First-principles data

* zinc blende gallium(III) phosphide [F-43m, No. 216], H-vacancy pair (H_i–V_Ga), charge 0, spin 1, about C3v symmetry, nucleus: P with 1 H at 1.41 Å and 3 Ga at 2.36 Å, 3.94 Å from the atom with the most spin: r2SCAN on HSE06 geometries (remark: the isotropic part lacks core polarization) isotropic ³¹P hyperfine coupling a -7.13 MHz, axial ³¹P hyperfine coupling b (A∥ = a + 2b) -0.96 MHz